Li3Lu2ScTe6 in #162; r2SCAN (remark: without LO-TO splitting); highest phonon wavenumber at q = 0 (without LO–TO splitting): 280 cm-1
Sr2AuO2Br in #166; LAK (remark: doubtful: it includes the strain energy of another functional's geometry); formation enthalpy: -2.35 eV per atom